Calculated properties

shorted MIM structure of (001)-oriented P4mm BaTiO₃ with (110)-oriented, oxygen-terminated RuO₂ plates, 11 cation planes thick, ending in TiO2, rutile RuO2 strained to fit the film, abrupt single-domain model, polarity named as it started, at the interface that the polarization points toward; r²SCAN+rVV10 (remark: not checked against measurements; the film didn't stay uniform, so its phase and any polarization are only the starting ones); areal density of Ti(film)–O(electrode) contacts 5.1 per nm²; shortest contact distance between film Ti and electrode O atoms 1.85 Å; mean contact distance between the film's titanium and the electrode's oxygen atoms 1.85 Å; areal density of O(film)–Ru(electrode) contacts 5.1 per nm²; shortest contact distance between film O and electrode Ru atoms 2.00 Å; mean contact distance between the film's oxygen and the electrode's ruthenium atoms 2.02 Å